First-principles data

crystal  symmetry  system  functional  remark  result
monoclinic ZrO2  P21/c  Ta on Zr's site next to a vacancy of O, charge -3, on the O site with 3 Zr at 2.05 to 2.16 Å, atom: O with 3 Zr at 2.07 to 2.29 Å and 1 Ta at 2.15 Å, 2.1 Å from the defect  r²SCAN  -  ground-state partial charge on oxygen from Bader analysis -1.36 e; shift in the QTAIM atomic charge of O from its value in the defect-free crystal 0.00 e
fluorinated (-111) surface of monoclinic HfO2 with 18.3 F atoms per nm²  -  surface O atom (bonded to 3 Hf, and to O of the adsorbate; 3.1 Å below the adsorbate-free surface's top heavy atom) beside adsorbed atomic O, coverage 0.76 per nm²  r2SCAN on r2SCAN+rVV10 geometries  the surface is metastable, as it has a lower form; a bond of the surface opens  Bader effective charge of oxygen in the ground state -0.74 e